Simulation summary

With r2SCAN on HSE06 geometries, we obtain for interstitial N in BN in F-43m (charge +1, spin 1, about D2d symmetry, nucleus: B with 4 N at 1.54 to 1.57 Å, 3.6 Å from the atom with the most spin, mean of 8 alike) a nuclear quadrupole coupling constant of ¹¹B of -0.21 MHz and an atomic spin population (Voronoi partitioning) of 0.009 electrons.